{"compound": "Sb on Ni's site in amorphous Ni55W45", "system": "mean over sites", "method": "r2SCAN meta-GGA", "remark": "not checked against measurements; a learned potential made the glass; only 2 sites gave a value; sites were chosen for an easy hop of the host's atom", "binding energy to a neighboring Ni vacancy (positive = attractive) [eV]": 0.26, "migration energy for exchange with a neighbouring Ni vacancy [eV]": 0.75}
{"compound": "substitutional Li on the Ni site in amorphous Ni50Zr50", "system": "mean of the per-site values", "method": "RPBE on r2SCAN geometries", "remark": "not checked against measurements; a learned potential made the glass; only 1 site gave a value; sites were chosen for an easy hop of the host's atom", "binding energy to a neighboring Ni vacancy (positive = attractive) [eV]": -0.11, "migration energy for exchange with a neighbouring Ni vacancy [eV]": 0.17}
{"compound": "substitutional V on the Ni site in amorphous Ni50Ta50", "system": "mean of the per-site values", "method": "PBEsol on r2SCAN geometries", "remark": "not checked against measurements; a learned potential made the glass; only 2 sites gave a value; sites were chosen for an easy hop of the host's atom", "binding energy to a neighboring Ni vacancy (positive = attractive) [eV]": 0.06}